Calculated properties

## tetragonal perovskite barium titanate, +0.8% isotropic strain within the (100) plane
DFT-PBE results
remark: doubtful: it includes the strain energy of another functional's geometry
strain energy: -3.704 meV per atom

## hexagonal ordered Hf₀.₅Zr₀.₅N [P6̄m2], (0001)-plane biaxial strain: -3.6%, cell clamped out of plane
PET-MAD-S 1.6 (machine-learned potential) results
strain energy: 57.84 meV per atom
average in-plane stress (tensile positive): -24.55 GPa

## orthorhombic Ti₂CN [Pmmn], uniaxial strain ε = -0.8% along [010]
GFN1-xTB (tight binding) results
strain energy: 0.540 meV per atom
uniaxial stress (tension positive): -2.635 GPa

## orthorhombic zirconium germanate [Pmn2₁], +3% isotropic strain within the (100) plane
PET-OMAD-S (machine-learned potential) results
strain energy: 19.97 meV per atom
average in-plane stress (tensile positive): 9.219 GPa